r²SCAN run on TiNiCo2 (P4/mmm) (remark: doubtful) finished: bulk elastic modulus = 188 GPa
GGA-PBEsol run on LuCl3 (P6_3/m), lattice fixed to that of NpCl3 finished: bulk elastic modulus = 23 GPa
PET-OMat-S (machine-learned potential) run on Y2Co2CSn2 (C2/m) finished: bulk elastic modulus = 90 GPa
WC run on Na2InAlTe4 (I-4) finished: bulk elastic modulus = 19 GPa
SevenNet-0 (machine-learned potential) run on Sc4ZnCuGa2 (P4/mmm) finished: bulk elastic modulus = 83 GPa
GGA-PBEsol run on TiZnPb2 (P4/mmm) finished: bulk elastic modulus = 73 GPa
PET-OMat-S+D3(BJ) (machine-learned potential) run on Mg2MoO4 (C2/c) finished: bulk elastic modulus = 44 GPa
r²SCAN run on B4PAsSb2 (Amm2), at 1 GPa finished: bulk elastic modulus = 129 GPa
GGA-PBEsol run on Nb2Ge (I4/mcm) finished: bulk elastic modulus = 193 GPa
r²SCAN run on Zr2VGe6 (C222) finished: bulk elastic modulus = 126 GPa
GGA-PBEsol run on Cd4Sn3S7 (Imm2) finished: bulk elastic modulus = 72 GPa
GGA-PBEsol run on Zr2GeSb3 (P-4m2) finished: bulk elastic modulus = 101 GPa
GGA-PBEsol run on RbKNaAs (P6_3mc) finished: bulk elastic modulus = 16 GPa
SevenNet-l3i5 (machine-learned potential) run on Ti2Cr2C3 (C2/m) finished: bulk elastic modulus = 183 GPa
PET-OMat-S (machine-learned potential) run on Ti3NbC2N2 (R3m) finished: bulk elastic modulus = 260 GPa
GGA-PBEsol run on MgCd3SeTe3 (R3m) finished: bulk elastic modulus = 42 GPa